DFT results

compound; space group; system; functional; remark; result
trigonal TiMoSe2Te2; P3m1, trigonal; -; rev-vdW-DF2; -; near-Fermi-level density of states (DOS, window half-width ≈ 0.4 eV) 0.508 states/eV per atom
LaRhAl2; -; slab cut parallel to the (001) plane, ~11 Å thick, indexed on the ordered crystal's axes, outermost Al replaced by In; HSE; -; near-Fermi-level density of states (DOS, window half-width ≈ 0.2 eV) 0.574 states/eV per atom
Fe2Ga2S5; -; freestanding sheet; TM; doubtful: the cells may be in different spin or electronic states, so their differences needn't come from the stated change; near-Fermi-level density of states (DOS, window half-width ≈ 0.4 eV) 0.239 states/eV per atom
TaV2N; C2/m; (001) surface, 8.4 Å film; DFT-LDA; -; magnetic moment per atom 0.13 Bohr magnetons per atom